DFT results

LAK on r²SCAN geometries run on amorphous Ga2O3 (a-Ga2O3), Ga atom (neighbours O at 1.82, 1.84 and 1.88 Å; H at 1.58 Å; nearest metal Ga at 3.03 Å; 1.58 Å from the defect) at an O vacancy holding one H (charge +1; as H on metal; the missing O was bonded to 3 Ga; nearest metals Ga at 1.7 Å, Ga at 1.9 Å, Ga at 2.3 Å, Ga at 3.0 Å and Ga at 3.7 Å) (remark: such values missed their lab check; a learned potential made the glass) finished: ⁷¹Ga quadrupolar coupling constant C_Q = -11.4 MHz, EFG asymmetry parameter η = 0.69
r²SCAN with semicore states run on amorphous Ga-Zn mixed oxide with a molar Ga-to-Zn ratio of 5:1, Ga atom (bonded to 5 O at 1.83 to 2.08 Å), defect-free, quenched sample 3 (remark: such values missed their lab check; a learned potential made the glass) finished: ⁷¹Ga quadrupolar coupling constant C_Q = 25.1 MHz
LAK on r²SCAN geometries run on a-In–Ga–Zn–O with cation ratio In:Ga:Zn = 2:3:1, Ga atom (bonded to 4 O at 1.84 to 1.92 Å) (the lower in coupling of 2 such), defect-free, quenched sample 7 (remark: such values missed their lab check; a learned potential made the glass) finished: ⁷¹Ga quadrupolar coupling constant C_Q = -15.2 MHz
DFT-r2SCAN run on amorphous In-Ga oxide (In:Ga = 1:2), Ga atom (bonded to 4 O; 3.16 Å from the defect) at interstitial H (charge +1; as a hydroxyl; nearest metals Ga at 2.4 Å, In at 2.6 Å, Ga at 3.1 Å, Ga at 3.2 Å and In at 3.2 Å) (remark: such values missed their lab check; a learned potential made the glass; includes a lasting rearrangement of the glass) finished: ⁷¹Ga quadrupolar coupling constant C_Q = 13.8 MHz, EFG asymmetry parameter η = 0.33
LAK on r²SCAN geometries run on amorphous phase of InGaZnO4 (3 K/ps quench), Ga atom (bonded to 4 O; 2.41 Å from the defect) at interstitial H (charge -1; as a hydroxyl; nearest metals Ga at 2.4 Å, Zn at 2.4 Å, In at 2.5 Å, In at 2.8 Å and Ga at 3.3 Å) (remark: such values missed their lab check; a learned potential made the glass; it may ionize in a larger cell; metals trap two of the electrons, and in HSE06 such forms are almost never as stable as charge +1; includes a lasting rearrangement of the glass; the sign means little, as η is near 1) finished: ⁷¹Ga quadrupolar coupling constant C_Q = 11.1 MHz
HSE06 on r²SCAN geometries run on a-In–Ga–Zn–O with cation ratio In:Ga:Zn = 1:4:1, Ga atom (neighbours O at 1.85, 1.89 and 1.93 Å; H at 1.55 Å; nearest metal Zn at 3.10 Å; 1.55 Å from the defect) at an O vacancy holding two H (charge 0; as two H on metals; the missing O was bonded to 2 Ga and 1 Zn; nearest metals Ga at 1.8 Å, Ga at 2.4 Å, Zn at 2.6 Å, Ga at 3.0 Å and Ga at 3.6 Å) (remark: such values missed their lab check; a learned potential made the glass; includes a lasting rearrangement of the glass) finished: ⁷¹Ga quadrupolar coupling constant C_Q = -29.2 MHz, EFG asymmetry parameter η = 0.45
HSE06 on r²SCAN geometries run on a-In–Ga–Zn–O with cation ratio In:Ga:Zn = 1:3:2, Ga atom (bonded to 4 O; 3.26 Å from the defect) at an O vacancy (charge 0; the missing O was bonded to 1 In and 2 Ga; nearest metals Ga at 1.8 Å, In at 1.8 Å, Ga at 2.8 Å, Ga at 3.3 Å and Zn at 3.3 Å) (remark: such values missed their lab check; a learned potential made the glass) finished: ⁷¹Ga quadrupolar coupling constant C_Q = 22.4 MHz
DFT-r2SCAN run on amorphous In-Ga mixed oxide with a molar In-to-Ga ratio of 1:5, Ga atom (bonded to 4 O; 3.70 Å from the defect) at an O vacancy (charge +2; the missing O was bonded to 1 In and 2 Ga; nearest metals Ga at 2.1 Å, In at 2.3 Å, Ga at 3.1 Å, Ga at 3.5 Å and In at 3.6 Å) (remark: such values missed their lab check; a learned potential made the glass) finished: ⁷¹Ga quadrupolar coupling constant C_Q = 30.5 MHz, EFG asymmetry parameter η = 0.78